Simulation summary

Calculations on the sodium palladium carbide Na2PdC2 (P-3m1, no. 164) with DFT-PBEsol (remark: doubtful) yield an average ε∞ of 7.830 and a n_avg (long-wavelength limit, mean over directions) of 2.798.
Calculations on Cs2AgInCl6 double perovskite (Fm-3m, no. 225) (-2% uniaxial strain along [111]) with DFT-PBEsol (remark: doubtful) yield an average ε∞ of 4.009 and a n_avg (long-wavelength limit, mean over directions) of 2.002.
Calculations on wurtzite BP (P63mc) with PBE+D3 yield an average ε∞ of 9.061. Experiment gives BP (zinc-blende, F-43m) an electronic permittivity of 8.2.
With DFT-PBE, we obtain for ordered Sc0.75In0.25N (Pmmm, no. 47) (remark: doubtful) an average ε∞ of 10.46 and a n_avg (long-wavelength limit, mean over directions) of 3.234.
With DFT-PBEsol, we obtain for GeHf5N8 (F-43m, no. 216) (remark: doubtful) an average ε∞ of 9.542 and a n_avg (long-wavelength limit, mean over directions) of 3.089.
With DFT-PBEsol, we obtain for cubic BaZrO3 (-2.4% uniaxial strain along [110]) an average ε∞ of 4.950. As measured, unstrained BaZrO3 (Pm-3m) has an electronic permittivity of 4.
With DFT-PBE, we obtain for cassiterite (SnO2) (remark: doubtful) an average ε∞ of 4.564 and a n_avg (long-wavelength limit, mean over directions) of 2.136. Experiment gives SnO2 (P42/mnm) an electronic permittivity of 4 (rutile, directional average) and a refractive index of 2 (rutile, approximate).
With DFT (LDA), we obtain for the titanium tin sulfide TiSnS4 (I-4, no. 82) (-1.5% uniaxial strain along [001]) (remark: doubtful) an average ε∞ of 8.231.